Computed values

Calculations on Cd-doped GaAlAs2 (P-4m2, 1.4×10²¹ cm⁻³, 12.5% of Ga sites substituted) (ordered alloy, periodic array of neutral dopants, at the undoped r2SCAN lattice, no spin-orbit coupling) with r²SCAN (remark: not checked against measurements) yield a dopant scattering potential for holes (rms matrix element times cell volume, between states 0.78 Å⁻¹ apart and 0.23 eV from the band edge) of 93 eV Å³.
With TASK on r2SCAN geometries, we obtain for InAs (space group F-43m) doped with 2.8×10²⁰ cm⁻³ Hg occupying 1.56% of the In sublattice (periodic array of neutral dopants, at the undoped r2SCAN+rVV10 lattice, no spin-orbit coupling) (remark: not checked against measurements) a dopant scattering potential for holes (rms matrix element times cell volume, between states 0.45 Å⁻¹ apart and 0.17 eV from the band edge) of 71 eV Å³.